{"compound": "ScHfNi2Pb2", "space_group": "P-4m2", "method": "r2SCAN meta-GGA", "formation energy [eV per atom]": -0.42}
{"compound": "Sr impurity in 400-nm-thick Ga19In17N36 with a doping concentration of 1 × 10¹⁷ cm⁻³", "method": "drift-diffusion with HSE06 capture coefficients and PBE+U band edges corrected to HSE06", "open-circuit voltage [V]": 1.18}
{"compound": "Rh/Ir(111) at −2% strain", "method": "RPBE with the computational hydrogen electrode", "overpotential of oxygen reduction [V]": 1.10}
{"compound": "TlBiMoO6", "space_group": "Cm", "method": "r²SCAN+U", "magnetic moment [μB per atom]": 0.00}
{"compound": "UHf2Hg2", "space_group": "I4/mmm", "method": "r2SCAN meta-GGA", "formation energy [eV per atom]": 0.08}
{"compound": "YOBr", "space_group": "Pmmn", "method": "r²SCAN+rVV10", "density [g/cm³]": 4.32, "cohesive energy [eV/atom]": 6.07}
{"compound": "Ba2PtH6", "space_group": "I4/mmm", "method": "HSE06 hybrid DFT", "computed least direct gap [eV]": 2.10}
{"compound": "SiC: 4H-SiC with 3 O added and 1 C removed, in charge state +2, structure 614cfa", "method": "PBEsol", "energy from the start [eV]": 0.63}